Computed values

According to HSE06 on r2SCAN+rVV10 geometries, an NbOI2-type monolayer of NbOI2 (at +4% strain along the metal-oxygen chain axis with the other axis held, in a form with no polar shift, on the polar form's lattice) (remark: not checked against measurements) has an energy relative to the polar form of 491.58 meV per 8-atom cell.